DFT results

amorphous InGaZnO4 (a-InGaZnO4), O atom (bonded to 1 In and 2 Ga; 3.76 Å from the defect) at an O vacancy (charge +2; the missing O was bonded to 2 In and 2 Zn; nearest metals Zn at 2.0 Å, In at 2.2 Å, In at 2.5 Å, Zn at 2.6 Å and Ga at 3.1 Å) by r²SCAN (remark: not checked against measurements; a learned potential made the glass; includes a lasting rearrangement of the glass; without the cell's charged background, about 0.2 eV higher per unit of positive charge; with the core hole its sign may differ) => initial-state ΔBE(O 1s) vs. the O mean in the defect-free film -0.18 eV, change in the atom's initial-state O 1s binding energy on introducing the defect -0.40 eV